DFT results

crystal; space group; system; method; remark; result
Ni3Si; Pm-3m; interstitial I, I takes a site of Si and pushes that atom out, under 1 bar of I2, if no compound forms; r²SCAN; "not checked against measurements; the lowest interstitial has a host atom off its site, which may take a high barrier to reach; the whole cell distorts with the interstitial, so it may depend much on the cell's size; the small cell strains the interstitial, raising its energy"; "common logarithm of the equilibrium I-to-host atom ratio in solid solution at 100 °C -110.8; common logarithm of the equilibrium I-to-host atom ratio in solid solution at 400 °C -63.0; common logarithm of the equilibrium I-to-host atom ratio in solid solution at 800 °C -40.8"
diamond cubic Si; Fd3̄m, No. 227; Au–Ga complex (AuSi–GaSi), charge +1, spin 1/2, about Cs symmetry, nucleus: Ga with 3 Si at 2.39 to 2.40 Å and 1 Au at 2.64 Å, part of the defect, 4.08 Å from the atom with the most spin; HSE; the isotropic part lacks core polarization; "⁶⁹Ga isotropic hyperfine coupling -29.3 MHz; b(⁶⁹Ga) (axial hf term, A∥ = a + 2b) 5.81 MHz"
rearranged form of bare β-Si3N4(0001); -; one impact of a neutral 5 eV Cl atom, incident along the normal, aimed at a point 0.1 Å from the highest Si atom, on a line that passes 0.10 Å from Si 0.6 Å below the top and 1.66 Å from N at the top, slab at 0 K; r2SCAN molecular dynamics; "not checked against measurements; one trajectory, not a mean"; "relaxed final depth of the retained Cl beneath the highest host atom (above = negative) -1.7 Å; number of bonds of the slab remaining broken among retained atoms, after relaxation 0.00"
HfB₂; P6/mmm, No. 191; Mo interstitial migration; RPBE on r2SCAN geometries; not checked against measurements; E_int − E_min, with E_int for the true interstitial and E_min for the lowest-energy form, on a host site 1.23 eV
β-Ga₂O₃; -; C–vacancy complex (CO–VO), O sites with 4 Ga ligands, mean bond length 2.01 Å, and 3 Ga ligands, mean bond length 1.87 Å, net spin moment 0 μB when the charge is +2 and 1 μB when it is +1, metastable geometry at charge +1; r²SCAN; "one charge is never the lowest (negative U); such values missed their lab check"; relaxation energy in charge state +2, from the equilibrium geometry of charge state +1 2.06 eV
antiparallel bilayer of CdI2-type ZnBr2 on HfSe2 sliding from AbC AcB to AbC BaC stacking; -; bottom-up stacking notation, uppercase anions, strained into a commensurate 1×1 cell; rev-vdW-DF2; not checked against measurements; "in-plane lattice constant 3.738 Å; change in the potential step ΔV = V(vacuum above) − V(vacuum below) -70.8 mV; switchable vertical polarization in 2D (half the absolute difference in areal dipole density between the two states) 0.313 pC/m"
hydroxylated α-phase Al₂O₃(0001) at 15.3 bridging OH per nm²; -; reaction O-H* + SiHMe(OEt)2 → O-SiHMe(OEt)* + EtOH (first ligand exchange), slab area 1.37 nm² per cell; r2SCAN+rVV10; "this method missed its lab check on barriers; a higher saddle may lie on the way"; "activation energy E_a measured from the adsorbed state 1.04 eV; energy of the transition state with respect to the infinitely separated reactants 0.09 eV; reverse barrier from the adsorbed products 1.15 eV; overall E_a (max. rise from any state to a later state, incl. desorption) 1.04 eV"
amorphous SiO2 with 4.1 OH per nm²; -; "band of the rock of CH3 bonded to C (mixed with the rock of CH3 bonded to N; the higher in wavenumber of 2 such; one mode per cell) at the reacting site before the step O-H* + (O)2Hf(NEtMe)2* → (O)3Hf(NEtMe)* + HNEtMe (earlier: Hf(NEtMe)4 binds at O-H and loses NEtMe as HNEtMe, then the grafted group loses NEtMe as HNEtMe to another O-H), 1.5 nm² cell"; rev-vdW-DF2; "such values missed their lab check in r2SCAN+rVV10; one small patch, and a learned potential made the glass"; ω_harm 1046 cm^-1
TiN; Fm-3m; interstitial Be; r²SCAN; -; "q_Bader(Be) 1.65 e; local magnetic moment on Be 0 Bohr magnetons; V_rel 8.4 Å3; nearest Be–N separation 1.70 Å; nearest Be–Ti separation 2.14 Å"
(0001) surface of AlN with three fluorine atoms for every four outermost aluminum atoms; -; "C atom (in C2H6In; bonded to 3 H and In, and to Al of the surface) of reacted InMe3 (split into C2H6In (on Al and F) and CH3 (on Al)), surface concentration Γ = 1.00 nm⁻²"; PBEsol ΔSCF on r2SCAN+rVV10 geometries; "its lab check passed, but had no case like this; the slab has an unscreened polarization field; the slab's own field lowers the top's lines by roughly 0.55 eV against the substrate's; other products may be lower"; C 1s BE (vs. E_vac of the adsorbate-free surface, one-point calibration to experiment) 290.54 eV
unpassivated (110) face of rutile-structured TiO₂; -; ordered monolayer of the carboxylic acid C12H24O2 (R-COOH → RCOO* + H*, R = undecyl, H* on a surface anion), 3.49 molecules/nm², 2 per cell; optB88-vdW on rev-vdW-DF2 geometries; "this kind of calculation missed its lab check; sensitive to the slab's thickness; such changes were mostly too negative"; surface-dipole contribution to the work function change on coating (vacuum-level step, no band bending) -1.22 eV
HF* on CsCl-structured RuSi(110), Ru/Si-terminated, precovered with 10.3 F nm⁻²; -; cell cross-section 0.97 nm^2; r2SCAN+rVV10//rev-vdW-DF2; "the same calculation in rev-vdW-DF2 missed its lab check on clean surfaces; the surface itself rearranges; the layer rearranges into a lower form than its reference; the layer has a lower arrangement that the search missed; the search may have missed a lower arrangement of the layer; may include a further rebuilding of the surface; the layer is metastable"; E_ad (negative = bound) -0.62 eV
reaction tmeda* → CH3N(CH2)CH2CH2N(CH3)CH3* + H* on Al-terminated NiAl(100); -; tmeda: tetramethylethylenediamine; harmonic transition-state theory on r2SCAN+rVV10//rev-vdW-DF2; the same calculation in rev-vdW-DF2 missed its lab check on barriers; "log10(k_1/s⁻¹), forward step, T = 200 °C 1.6; log10(k_1/s⁻¹), forward step, T = 300 °C 3.5; log10(k_1/s⁻¹), forward step, T = 400 °C 5.0; log10 of the reverse rate constant in s⁻¹ at 300 °C, per site at unit coverages -3.8; log10 of the reaction probability per gas-surface collision at 300 °C -0.3"
V_O–NH complex near the a-SiO₂/a-InGaZnO₄ interface (model 2); -; z = 1.3 Å into amorphous InGaZnO₄, with z = 0 at interface 2; HISS; "one site in one model; one charge is only metastable; the glass itself may hold the carrier; the passivant doesn't stay bonded at the defect; the defect moves or rebonds away from this site; a nearby site is lower; a lower state of another sort isn't counted; includes a wider rearrangement of the stack; an unsure charge correction; the same calculation in HSE06 missed its lab check"; Fermi level above the amorphous InGaZnO₄ VBM at which charge states +4 and +3 have equal formation energy 3.97 eV
Al; Fm3̄m, No. 225; atomic F adsorbate on the (111)-oriented surface, unreconstructed stepped (332) surface, 13.1 Å wide terraces, close-packed B steps with triangular microfacets, one F at the terrace center every 8.5 Å parallel to the step, each bound to 2 terrace Al; GGA-PBEsol; -; "vertical distance above the unrelaxed terrace plane 1.43 Å; nearest F–Al separation 1.93 Å"
hexagonal SiC (4H, P6₃mc) with 3.0×10²¹ Cd atoms/cm³ occupying 6.25% of the C positions; -; dopants neutral and periodically arranged, hexagonal-site dopant beside 4 Si, cell fixed at undoped r2SCAN, Wyckoff site symmetry 3m; r²SCAN; "not checked against measurements; the structure may be peculiar to so small a cell; another form is close in energy, and other methods may prefer it"; "mean Cd nearest-neighbour bond length 2.331 Å; shortest Cd nearest-neighbor distance 2.275 Å; d_max(Cd–NN) 2.349 Å; deviation of the cadmium position from the ideal site 0.04 Å; mean undoped-host bond length at the substitution site 1.886 Å; mean stress-free linear lattice strain 1.962 %"